Simulation summary

Compound, Symmetry, Theory, Remark, ΔEf [eV/atom]
KInO₂, R3̄m, PBEsol, -, -1.38
ordered TiRhSb₀.₇₅As₀.₂₅, P4̄3m, PBEsol, -, -0.84
WRu₈, I4/mmm, rev-vdW-DF2, doubtful: it includes the strain energy of another functional's geometry, 0.09
Nb₂TaMo, Fm3̄m, RPA@r2SCAN, doubtful: it includes the strain energy of another functional's geometry, -0.04
ordered PbCd₂S₀.₅Se₂.₅, P3m1, SOGGA11, -, -0.50
PdAg₆, R3̄m, PBEsol, -, 0.01
CrTe5, Cmmm, LDA, doubtful: it includes the strain energy of another functional's geometry, 0.07
Sc₃PBi₂, P3̄m1, PBEsol, -, -0.97
TaNbCo4Al2, P4/mmm, WC, doubtful: it includes the strain energy of another functional's geometry, -0.47
ordered Hg₀.₃₇₅Mg₀.₆₂₅S₀.₈₇₅Se₀.₁₂₅, P3m1, HSE06, -, -1.02
ordered Ba₀.₅Ca₀.₅ZrO₃, P4/mmm, MS2, doubtful: it includes the strain energy of another functional's geometry, -3.41
K₂CdH₄, I4/mmm, LDA, -, -0.24
LaZrO₂, R3̄m, RPA@r2SCAN, -, -2.70
YHf4Fe5, P4/mmm, PBEsol, -, -0.27
LaCoGa₅, P4/mmm, r2SCAN, -, -0.41
Cu₄PdSn, C2, TM, doubtful: it includes the strain energy of another functional's geometry, -0.14
Mo₄IrRhCu₂, P4/mmm, r2SCAN, -, 0.08
Y₄CuO₇, C2/m, PBEsol, -, -3.10
Ti₂VIr₂CoAl₂, I4̄, PET-OMat-S (machine-learned potential), -, -0.69
BaCuSn₂, Cmcm, PET-OMat-S (machine-learned potential), -, -0.46
Co₃CuAg₄, P4/mmm, PBEsol, -, 0.39
Hf3GeC2, P63/mmc, r2SCAN, -, -1.05
Cd3Hg2S4Te, Imm2, PET-OMat-S (machine-learned potential), -, -0.40
CoPtNiSi₆, P3m1, SCAN, doubtful: it includes the strain energy of another functional's geometry, -0.47